Computed values

1. triclinic Al4B4P2Sb5As (space group P1, No. 1): DFT-r2SCAN energy of mixing from Al2B2PAs3 and Al2B2PSb3 in the Cm structure 45.23 meV/atom